amorphous In-Zn-O with In:Zn = 1:3, In atom (bonded to 6 O; 2.72 Å from the defect) at interstitial H (charge -1; as a hydroxyl; nearest metals Zn at 2.6 Å, In at 2.7 Å, In at 2.8 Å, Zn at 2.9 Å and Zn at 2.9 Å) / LAK on r2SCAN geometries (remark: such values missed their lab check, which had only other elements; a learned potential made the glass; it may ionize in a larger cell; metals trap two of the electrons, and in HSE06 such forms are almost never as stable as charge +1) / ¹¹⁵In quadrupolar coupling constant C_Q: 304 MHz
non-crystalline InGaZnO$_4$, In atom (with a share of the trapped electrons; neighbours O at 2.14, 2.19 and 2.25 Å; nearest metal In at 2.97 Å; 1.51 Å from the defect) at an O vacancy (charge 0; the missing O was bonded to 3 In and 1 Ga; nearest metals In at 1.5 Å, In at 2.1 Å, Ga at 2.5 Å, In at 2.8 Å and Ga at 3.5 Å) / LAK on r2SCAN geometries (remark: such values missed their lab check, which had only other elements; a learned potential made the glass) / ¹¹⁵In quadrupolar coupling constant C_Q: -313 MHz / electric-field-gradient (EFG) asymmetry η: 0.47
amorphous 1:2:1 indium-gallium-zinc oxide, In atom (bonded to 6 O at 2.14 to 2.36 Å), quenched, defect-free, sample ID 2 / r²SCAN (remark: such values missed their lab check, which had only other elements; a learned potential made the glass) / ¹¹⁵In quadrupolar coupling constant C_Q: 248 MHz / electric-field-gradient (EFG) asymmetry η: 0.36
amorphous 2:2:1 indium-gallium-zinc oxide, In atom (bonded to 6 O; 3.83 Å from the defect) at interstitial H (charge +1; as a hydroxyl; nearest metals Ga at 2.4 Å, In at 2.5 Å, Ga at 2.5 Å, Zn at 2.6 Å and Ga at 2.9 Å) / r²SCAN (remark: such values missed their lab check, which had only other elements; a learned potential made the glass) / ¹¹⁵In quadrupolar coupling constant C_Q: 233 MHz / electric-field-gradient (EFG) asymmetry η: 0.30
amorphous 5:1:3 indium-gallium-zinc oxide, In atom (bonded to 6 O; 3.90 Å from the defect) at interstitial H (charge -1; as H on metal; nearest metals Zn at 1.7 Å, Zn at 1.8 Å, Zn at 1.9 Å, In at 3.3 Å and In at 3.3 Å) / LAK on r2SCAN geometries (remark: such values missed their lab check, which had only other elements; a learned potential made the glass; usually not the lowest form at this charge) / ¹¹⁵In quadrupolar coupling constant C_Q: 164 MHz
amorphous In2O3, In atom (bonded to 5 O; to 6 O without the defect; 2.37 Å from the defect) at an O vacancy holding one H (charge +1; as H on metal; the missing O was bonded to 4 In; nearest metals In at 2.0 Å, In at 2.1 Å, In at 2.4 Å, In at 2.4 Å and In at 3.7 Å) / HSE06 on r2SCAN geometries (remark: such values missed their lab check, which had only other elements; a learned potential made the glass) / ¹¹⁵In quadrupolar coupling constant C_Q: -130 MHz
amorphous 10:1:1 indium-gallium-zinc oxide, In atom (bonded to 6 O at 2.11 to 2.30 Å) (the higher in coupling of 2 such), quenched, defect-free, sample ID 3 / LAK on r2SCAN geometries (remark: such values missed their lab check, which had only other elements; a learned potential made the glass) / ¹¹⁵In quadrupolar coupling constant C_Q: 157 MHz
amorphous 1:1:4 indium-gallium-zinc oxide, In atom (bonded to 5 O and 1 H; to 5 O without the defect; 2.21 Å from the defect) at interstitial H (charge -1; as H on metal; nearest metals Ga at 1.6 Å, In at 2.2 Å, Zn at 2.5 Å, In at 3.4 Å and Ga at 3.5 Å) / r²SCAN (remark: such values missed their lab check, which had only other elements; a learned potential made the glass; usually not the lowest form at this charge; includes a lasting rearrangement of the glass) / ¹¹⁵In quadrupolar coupling constant C_Q: -204 MHz / electric-field-gradient (EFG) asymmetry η: 0.84